We ran PBEsol on Nb_Ta at the 1/2⟨111⟩ edge dislocation in Ta (tantalum) [Im-3m] (1/2⟨111⟩(110) slip system, dislocation line along ⟨112⟩, one defect every 8.0 Å along the dislocation) and found that its nearest-neighbor distance of Nb at the dislocation core is 2.58 Å, its Loewdin partial charge of the niobium atom at the dislocation core is 0.04 e, its distance from the dislocation core center to the most stable site is 4.3 Å and its excess Voronoi cell volume at its preferred segregation site in the solute-free core is -1.8 %.